Measurements on undoped InGaZnO4 (R-3m) find a band gap of 3.5 eV (single crystal).
Task: estimate the HSEsol result for Hg substituting for Ga in InGaZnO4 (R3m) (1 in 4) (remark: doubtful).
Answer: theoretical widest gap near the Fermi level 0.952 eV

Q: What does r2SCAN+D3(BJ)-ATM give for a substitutional bromine impurity at the selenium site in In4SeS3 (Pm) (1 out of 4)?
A: The substitution energy is 0.40 eV.

Task: estimate the DFT-PBEsol result for the (010) surface of TaNbAl6 (C2/m) (5.7 Å film).
Answer: work function 4.45 eV

Q: What does DFT-PBEsol give for Sn substituting for As in FeAsS (P21/c) (8.33% Sn)?
A: The lattice constant a is 5.690 Å, the lattice constant b is 5.614 Å, the lattice constant c is 5.707 Å, the mean distance from the doped site to its 4 nearest neighbours is 2.490 Å and the change in volume per atom is 1.487 %.

Q: What does r2SCAN+rVV10 give for a neutral selenium antisite on the molybdenum site in WMoSe4 (Pmmn) (24 atoms per supercell) (remark: doubtful: the moment doesn't fit the electron count, so bands are partly filled on this k-mesh)?
A: The net spin moment of the cell is 0.625 μB and the largest spin moment on one atom is 0.379 μB.

Task: estimate the LAK result for a substitutional phosphorus impurity at the arsenic site in ThCr2Si2-type Ba122 (25% P doping) (remark: doubtful).
Answer: density of states within about 0.4 eV of the Fermi level 0.641 states/eV per atom

Q: What does DFT-PBE give for a VW2Si6(0 1 0) slab (C2/m) (film thickness 6.7 Å)?
A: The density of states within about 0.2 eV of the Fermi level is 0.869 states/eV per atom.

Task: estimate the MACE-MPA-0 (machine-learned potential) result for Ga8PN7 (Fm-3m).
Answer: bulk modulus 176 GPa

Q: What does rev-vdW-DF2 give for W2S3Se (Cm)?
A: The volume is 18.7 Å³/atom.

Task: estimate the DFT-PBEsol result for the (010) surface of Bi2Se3 (Pnma) (8.2 Å film).
Answer: electron affinity 4.27 eV

Q: What does DFT-PBE give for a substitutional niobium impurity at the vanadium site in VMoC (Cm) (+1% equibiaxial strain parallel to (11-20), Nb doping level 12.5%)?
A: The lattice constant a is 5.217 Å, the lattice constant b is 2.990 Å, the lattice constant c is 4.622 Å, the mean distance from the doped site to its 3 nearest neighbours is 2.133 Å and the change in volume per atom is 0.841 %.

Task: estimate the DFT-PBEsol result for NbSi2C3 (P3m1).
Answer: density of states within about 0.4 eV of the Fermi level 0.364 states/eV per atom, shear modulus (Hill average) 47.29 GPa, Young's modulus (Hill average) 131.9 GPa, elastic constant C11 394.9 GPa, elastic constant C12 121.9 GPa and elastic constant C13 105.2 GPa